DFT results

Calculations on a Si dangling bond (backed by three N) with B in place of the Si near the interface of SiO2 on Si3N4 (6.8 Å into the amorphous Si3N4 from interface 1) with HISS (remark: one site in one model; a metastable level in HSE06; the same calculation in HSE06 missed its lab check) yield a thermodynamic charge-state transition energy (0/-1) measured from the valence band top of amorphous Si₃N₄ of 4.07 eV and a thermodynamic charge-state transition energy (-1/-2) measured from the valence band top of amorphous Si₃N₄ of 3.20 eV.